DFT results

the gas-phase ion-pair formation e⁻ + Ru(EtCp)Me(CO) → RuMe(CO)⁺ + EtCp⁻ + e⁻; PBE0-D3(BJ)//ωB97X-D3(BJ) (remark: not checked against measurements); thermochemical threshold E_th(0 K): 9.54 eV
gas-phase dissociative ionization e⁻ + GeMe2(NH2) → GeMe2⁺ + NH2 + 2 e⁻; r2SCAN-D4//ωB97X-D3(BJ) (remark: not checked against measurements); thermochemical threshold E_th(0 K): 10.31 eV
gas-phase dissociative ionization e⁻ + ZrCl(OMe)2 → Zr(OMe)2⁺ + Cl + 2 e⁻; B2GP-PLYP-D3(BJ)//ωB97X-D3(BJ) (remark: not checked against measurements); thermochemical threshold E_th(0 K): 11.18 eV
gas-phase ion-pair formation e⁻ + Ru(EtCp)Et(CO)2 → Ru(EtCp)(CO)2⁻ + C2H5⁺ + e⁻; B2GP-PLYP-D3(BJ)//ωB97X-D3(BJ) (remark: not checked against measurements); thermochemical threshold E_th(0 K): 8.32 eV